Calculated properties

Compound  Space group  Functional  Result
Ni2YBaP2  P-3m1, No. 164  r2SCAN meta-GGA  states at the Fermi level per eV per atom of its element (Ba 5d) 0.21; states at the Fermi level per eV per atom of its element (Y 4d) 0.27; states at the Fermi level per eV per atom of its element (Ni 3d) 0.40; states at the Fermi level per eV per atom of its element (P 3p) 0.23
PuAg2Cs3Br9  P-3m1, No. 164  r2SCAN+U  states at the Fermi level per eV per atom of its element (Ag 4d) 0.56; states at the Fermi level per eV per atom of its element (Pu 6d) 0.039; states at the Fermi level per eV per atom of its element (Pu 5f) 1.73; states at the Fermi level per eV per atom of its element (Br 4p) 0.26
LaMnZr2N4  Cmcm  r2SCAN meta-GGA  states at the Fermi level per eV per atom of its element (La 5d) 0.14; states at the Fermi level per eV per atom of its element (La 4f) 0.095; states at the Fermi level per eV per atom of its element (Mn 3d) 0.53; states at the Fermi level per eV per atom of its element (Zr 4d) 0.44; states at the Fermi level per eV per atom of its element (N 2p) 0.069
AuY5  C2/m, No. 12  r2SCAN meta-GGA  states at the Fermi level per eV per atom of its element (Y 4d) 0.89; states at the Fermi level per eV per atom of its element (Au 5d) 0.11
Ga2NbHf3  Cmmm, No. 65  r2SCAN meta-GGA  states at the Fermi level per eV per atom of its element (Hf 5d) 0.78; states at the Fermi level per eV per atom of its element (Nb 4d) 1.07; states at the Fermi level per eV per atom of its element (Ga 4s) 0.012; states at the Fermi level per eV per atom of its element (Ga 4p) 0.25
Ag6In3Al  P21/m  r2SCAN meta-GGA  states at the Fermi level per eV per atom of its element (Ag 4d) 0.055; states at the Fermi level per eV per atom of its element (In 5s) 0.15; states at the Fermi level per eV per atom of its element (In 5p) 0.34; states at the Fermi level per eV per atom of its element (Al 3p) 0.42
Ga2InSc6  Immm, No. 71  r2SCAN meta-GGA  states at the Fermi level per eV per atom of its element (Sc 3d) 0.85; states at the Fermi level per eV per atom of its element (In 5s) 0.010; states at the Fermi level per eV per atom of its element (In 5p) 0.079; states at the Fermi level per eV per atom of its element (Ga 4s) 0.010; states at the Fermi level per eV per atom of its element (Ga 4p) 0.17
Ti2TaNb  F-43m  r2SCAN meta-GGA  states at the Fermi level per eV per atom of its element (Ti 3d) 1.05; states at the Fermi level per eV per atom of its element (Ta 5d) 1.01; states at the Fermi level per eV per atom of its element (Nb 4d) 0.96
Sn4Sr12N3  P4/mmm, No. 123  r2SCAN meta-GGA  states at the Fermi level per eV per atom of its element (Sr 4d) 0.32; states at the Fermi level per eV per atom of its element (Sn 5s) 0.006; states at the Fermi level per eV per atom of its element (Sn 5p) 1.37; states at the Fermi level per eV per atom of its element (N 2p) 0.26
Al2Nb3Hf3  Pmmm, No. 47  r2SCAN meta-GGA  states at the Fermi level per eV per atom of its element (Hf 5d) 0.90; states at the Fermi level per eV per atom of its element (Nb 4d) 1.24; states at the Fermi level per eV per atom of its element (Al 3p) 0.38
NiCuGa6  Cmmm  r2SCAN meta-GGA  states at the Fermi level per eV per atom of its element (Ni 3d) 0.29; states at the Fermi level per eV per atom of its element (Cu 3d) 0.090; states at the Fermi level per eV per atom of its element (Ga 4s) 0.051; states at the Fermi level per eV per atom of its element (Ga 4p) 0.26
GaPtSi  F-43m, No. 216  r2SCAN meta-GGA  states at the Fermi level per eV per atom of its element (Pt 5d) 0.16; states at the Fermi level per eV per atom of its element (Ga 4s) 0.056; states at the Fermi level per eV per atom of its element (Ga 4p) 0.27; states at the Fermi level per eV per atom of its element (Si 3p) 0.38
AuSmAs2  Cmce, No. 64  r2SCAN meta-GGA  states at the Fermi level per eV per atom of its element (Sm 5d) 0.10; states at the Fermi level per eV per atom of its element (Au 5d) 0.041; states at the Fermi level per eV per atom of its element (As 4s) 0.019; states at the Fermi level per eV per atom of its element (As 4p) 0.19
In4AuPtSr2  Amm2, No. 38  r2SCAN meta-GGA  states at the Fermi level per eV per atom of its element (Sr 4d) 0.36; states at the Fermi level per eV per atom of its element (Pt 5d) 0.19; states at the Fermi level per eV per atom of its element (Au 5d) 0.067; states at the Fermi level per eV per atom of its element (In 5s) 0.065; states at the Fermi level per eV per atom of its element (In 5p) 0.42
SrPd4Ga2  P42/mnm  r2SCAN meta-GGA  states at the Fermi level per eV per atom of its element (Sr 4d) 0.38; states at the Fermi level per eV per atom of its element (Pd 4d) 0.24; states at the Fermi level per eV per atom of its element (Ga 4s) 0.092; states at the Fermi level per eV per atom of its element (Ga 4p) 0.54
Fe5V4Ta  P4/mmm, No. 123  r2SCAN meta-GGA  states at the Fermi level per eV per atom of its element (Ta 5d) 0.71; states at the Fermi level per eV per atom of its element (V 3d) 0.76; states at the Fermi level per eV per atom of its element (Fe 3d) 0.56